{"compound": "*CH3CH2OH → *CH2CH2OH + *H on CH2CHCH2*-precovered Ir(111), 2.9 CH2CHCH2* nm⁻²", "system": "slab area 1.03 × 10⁻¹⁴ cm² per cell", "method": "r2SCAN+rVV10//rev-vdW-DF2", "remark": "the same calculation in rev-vdW-DF2 missed its lab check on clean surfaces' barriers; any barrier to entering the layer is left out", "transition-state energy relative to the gas-phase reactant [eV]": 0.08}
{"compound": "reaction N2H4* → NH2NH* + H* on Ru(10-15) precovered with 2.2 TMM per nm²", "system": "1.35 nm² cell, tmm: trimethylenemethane", "method": "RPBE//rev-vdW-DF2", "remark": "the layer has a lower arrangement that the search missed; counts from the reactant's rearranged layer; the search may have missed a lower arrangement of the layer; any barrier to entering the layer is left out", "transition-state energy relative to the gas-phase reactant [eV]": -0.24}